Calculated properties

4H-SiC (P63mc), Mg on Si's site next to P on Si's site, 4H polytype, charge 0, spin 1/2, on the quasi-cubic site of Si and the quasi-cubic site of Si, about C1 symmetry, nucleus: C with 3 Si at 1.85 to 1.87 Å and 1 Mg at 2.19 Å, with the most spin by PBEsol on HSE06 geometries => isotropic ¹³C hyperfine coupling a 26.0 MHz, axial ¹³C hyperfine coupling b (A∥ = a + 2b) 34.7 MHz, net spin on the atom (in its Voronoi cell) 0.373 electrons
carbon (Fd-3m, #227), beryllium-vacancy complex, charge -3, spin 1/2, about Cs symmetry, nucleus: C with 3 C at 1.49 to 1.52 Å, with the most spin, mean of 2 alike by r²SCAN on HSE06 geometries (remark: in a test radical the isotropic part was over 25% off the all-electron value) => isotropic ¹³C hyperfine coupling a 209 MHz, axial ¹³C hyperfine coupling b (A∥ = a + 2b) 37.0 MHz
alpha-aluminium oxide (R-3c, #167), complex formed by a carbon atom occupying an aluminum lattice site and a hafnium atom occupying an aluminum lattice site, charge +1, spin 1/2, about C3 symmetry, nucleus: C with 3 O at 1.39 Å, part of the defect and with the most spin by PBEsol on HSE06 geometries (remark: this charge is never the stable one) => isotropic ¹³C hyperfine coupling a 450 MHz, axial ¹³C hyperfine coupling b (A∥ = a + 2b) 69.8 MHz, net spin on the atom (in its Voronoi cell) 0.628 electrons